crystal  system  method  remark  energy of the heaped or upright form less the flat-lying form [eV]
Mg_3/β-Si3N4(10-10) with surface NH2 and NH densities of 4.5 and 4.5 nm⁻², respectively  unreacted with the surface  r2SCAN+rVV10  this method missed its lab check; the flat form isn't level  0.20
Pd_5 cluster on the clean distorted cubic TaN(100) surface  unreacted with the surface  r2SCAN+rVV10  this method missed its lab check; rests on an intact structure that is metastable against reacting with the surface; the slab's magnetism may be an artefact; a soft, vacancy-free slab, unlike the real crystal  0.64
a 6-atom Au cluster on α-cristobalite SiO2(101) with 2.4 OSiMe3 and 2.4 OH per nm²  unreacted with the surface  HSE06+D3(BJ)//r2SCAN+rVV10  the same calculation in r2SCAN+rVV10 missed its lab check; may include a change of the surface itself; an atom lies within the surface; the flat form may be barely stable, or a saddle; the flat form isn't level  -0.52
Mn_5 on clean β-Mo2N(001)  unreacted with the surface  DFT-PBEsol  the same calculation in r2SCAN+rVV10 missed its lab check; rests on an intact structure that is metastable against reacting with the surface  0.47